Simulation summary

HSE03 gives a two-dimensional structure of Hf2ZrSeS5 (remark: doubtful: it includes the strain energy of another functional's geometry) an energy of mixing from Hf2ZrS6 and Hf2ZrSe6 as such sheets of -0.714 meV/atom.